First-principles data

According to HSE06 ΔSCF on r2SCAN+rVV10 geometries, a surface Al atom (bonded to 5 O; 1.4 Å below the adsorbate-free surface's top heavy atom; one of 2 alike) beside reacted TaBr5 (turned into Br5HOTa (with OH from the slab, with no bond to the surface)) on surface-hydroxylated (0001) α-Al2O3 (areal density of bridging OH = 15.3 nm⁻²) (at a coverage of 0.73/nm²) (remark: its lab check passed, but had no case like this; other products may be lower) has an Al 2p3/2 binding energy shift relative to the substrate peak of 0.45 eV.
At the PBEsol ΔSCF on r2SCAN+rVV10 geometries level, a surface Al atom (bonded to H and 3 N; 0.1 Å above the adsorbate-free surface's top heavy atom) beside reacted SiH3(NMe2) (split into C2H8NSi (on Al and N) and H (on Al)) on AlN(10-10) (clean surface) (at a coverage of 1.08/nm²) (remark: its lab check passed, but had no case like this; other products may be lower) shows an Al 2p3/2 binding energy shift relative to the substrate peak of 0.48 eV.